Task: estimate the r2SCAN+rVV10 result for the reaction B-N + HF → B-F + H-N of one molecule with one B-N bond in SiBCN (amorphous, 8 at% H, model formula Si₂₈B₂₄N₅₄C₈H₁₀) (at one 1.51 Å bond picked as typical, with the attacked B bonded to 2 N and 1 C, and the leaving N to 1 B and 2 Si at angles of 124° and 140° to the bond, in the product) (remark: the glass is a bond-switching model; the attacked bond doesn't fully break).
Answer: Bader charge on B at the site of attack 2.25 e, leaving N Bader charge -1.87 e, atoms-in-molecules (AIM) net charge of the molecule's fluorine -0.88 e and partial charge (Bader) on the transferred H 0.39 e

Q: What does DFT (PBEsol) give for an In cluster (n = 5) deposited on α-cristobalite SiO₂(101) with 4.9 Q³ (single) silanols per nm² (lowest form found, unreacted with the surface) (remark: the same calculation in r2SCAN+rVV10 missed its lab check)?
A: The binding energy per atom relative to isolated adatoms (positive = bound) is 1.04 eV, the Eb/n relative to isolated gas-phase atoms (positive = bound) is 1.64 eV and the E_frag (3 + 2 atoms, fragments adsorbed) is 2.40 eV.